## Na3Ag3Ga8 (Immm)
r²SCAN results
ρ: 5.88 g/cm3
energy relative to the most stable decomposition products: 13 meV per atom
cohesive energy: 2.61 eV per atom
N(E_F): 0.29 per eV per atom

## tetragonal La4Cu (#87)
GGA-PBEsol results
ρ: 6.95 g/cm3
energy relative to the most stable decomposition products: 22 meV per atom
N(E_F): 1.36 per eV per atom